First-principles data

Crystal & Symmetry & Theory & Calculated band gap E_g [eV] \\
\hline
ZnPdCa4 & P4/mmm & DFT-HSE06 & 0.00 \\